Q: What does r²SCAN give for brittle cleavage parallel to the (001) crystallographic plane of Ag-Sn compound Ag3Sn (Pmmn, orthorhombic) (D0a, setting with a > c > b) (remark: this method missed its lab check; leaves out plastic flow and lattice trapping)?
A: The mode I critical stress intensity factor from the Griffith criterion, minimized over crack-front directions is 0.327 MPa m^0.5 and the maximum Griffith mode-I fracture toughness over crack-front directions is 0.343 MPa m^0.5.

Task: estimate the r²SCAN result for brittle cleavage parallel to the (111) crystallographic plane of zinc monoselenide (F-43m, cubic) (remark: this method missed its lab check; may depend on the slab's thickness; leaves out plastic flow and lattice trapping).
Answer: mode I critical stress intensity factor from the Griffith criterion, minimized over crack-front directions 0.326 MPa m^0.5 and maximum Griffith mode-I fracture toughness over crack-front directions 0.331 MPa m^0.5

Task: estimate the r²SCAN result for brittle cleavage parallel to the (100) crystallographic plane of Ni-Ga compound NiGa (Pm-3m, cubic) (remark: this method missed its lab check; r2SCAN probably overstates the clean faces' magnetism; leaves out plastic flow and lattice trapping).
Answer: mode I critical stress intensity factor from the Griffith criterion, minimized over crack-front directions 0.68 MPa m^0.5 and maximum Griffith mode-I fracture toughness over crack-front directions 0.77 MPa m^0.5